BeMnSiO₄ (I4̄) (element: Mn) was studied in PBEsol+U+V (U and V by linear response), where its largest atomic magnetic moment from PBEsol+U+V equals 4.18 μ_B. Within DFT (r2SCAN), CuVO3 (P21/m) (no spin) is found to have a calculated minimum direct band gap of 0.91 eV. Within r2SCAN+rVV10, ordered Ba₀.₅Sr₀.₅S (P4/nmm) is found to have a volume of 30.1 Å³/atom. HfZr₂VAl₃ (P6̄m2) (spin-restricted) was studied in DFT (r2SCAN), where its enthalpy of formation equals -0.29 eV atom⁻¹. Cr₃CoSb₄ (P6₃/mmc) was studied in DFT (PBE), where its enthalpy of formation equals 0.05 eV atom⁻¹. Cs₃CuFeO₄ (C2/c) was studied in DFT (r2SCAN), where its mass density equals 5.19 g/cm3 and its E_coh per atom equals 3.84 eV atom⁻¹. cubic potassium cesium antimonide was studied in DFT (PBE), where its volume equals 41.9 Å³/atom. Within r2SCAN+U, CaCuMn2O6 (Cmmm) is found to have a maximum local magnetic moment of 2.63 μ_B, a saturation magnetic polarisation Js of 0.57 T and an energy of the lowest non-ferromagnetic order relative to the ferromagnetic state of -33 meV per magnetic atom. SrFe₂O₄ (P2₁/m) (transition: Néel) was studied in r2SCAN+U fit to orders, where its θCW (fit to energies of magnetic configurations) equals 37 K. Within DFT (r2SCAN), FrCuF₃ (C2) is found to have an enthalpy of formation of -2.30 eV atom⁻¹. Within DFT (r2SCAN), Y₄Cu₃Al₅ (C2/m) is found to have a bulk modulus K of 87 GPa. Within DFT (r2SCAN), TlLu(SO₄)₂ (P3̄m1) is found to have a volume of 16.7 Å³/atom.